DFT results

HSE06 hybrid DFT gives Rb2Ti2O5 in No. 12 a net magnetic moment of 0.00 μB/atom.

r2SCAN meta-GGA predicts that MnCo8 in No. 139 has a net magnetic moment of 2.00 μB/atom.

r2SCAN meta-GGA predicts that Zr5C4N in No. 166 has a net magnetic moment of 0.00 μB/atom.

optB86b-vdW gives MgZn2Sb2 in No. 164 a net magnetic moment of 0.00 μB/atom.

r2SCAN meta-GGA gives BaSrLuBiO6 in F-43m a net magnetic moment of 0.00 μB/atom.

optB86b-vdW predicts that Bi4SnTe7 in No. 164 has a net magnetic moment of 0.00 μB/atom.

r2SCAN+rVV10 predicts that Bi3O2S3 in No. 12 has a net magnetic moment of 0.00 μB/atom.

r2SCAN+rVV10 gives MnTa3S6 in P6322 a net magnetic moment of 0.43 μB/atom.

r2SCAN meta-GGA predicts that cubic BaF2 in No. 225 has a net magnetic moment of 0.00 μB/atom.

r2SCAN+U+rVV10 gives Sr2Fe3Sb(PO4)6 in No. 146 a net magnetic moment of 0.14 μB/atom.

r2SCAN meta-GGA gives Y3Au7Ga4 in No. 12 a net magnetic moment of 0.00 μB/atom.

r2SCAN meta-GGA predicts that Sc2TiO5 in No. 36 has a net magnetic moment of 0.00 μB/atom.